DFT results

According to ωB97M-V//r2SCAN+rVV10, ClF3/Si(110):H, with each top-layer Si bonded to a single H (adsorbed as the whole molecule, 0.80 per square nanometre) (remark: not checked against measurements; at best metastable, as a reacted form is lower in r2SCAN+rVV10) has an adsorption energy E_ads (negative = exothermic) of -0.07 eV.
At the r2SCAN+rVV10//rev-vdW-DF2 level, SiH2I2 adsorption on the Ru/Si-terminated CsCl-type RuSi(110) surface bearing 5.1 I per nm² (slab cell with a surface area of 0.97 nm²) (remark: the same calculation in rev-vdW-DF2 missed its lab check on clean surfaces; it may split as it lands; it binds differently on the clean surface) shows a shift in adsorption energy vs. the clean surface (positive if weaker) of 1.50 eV.